Calculated properties

r2SCAN run on Cr3Pt12Al (P4/mmm) finished: modulus of rigidity (G) = 89 GPa, Young's modulus (Y) = 237 GPa
r2SCAN run on monoclinic Pb₂TeO₅ (C2/c, #15) finished: modulus of rigidity (G) = 35 GPa, Young's modulus (Y) = 92 GPa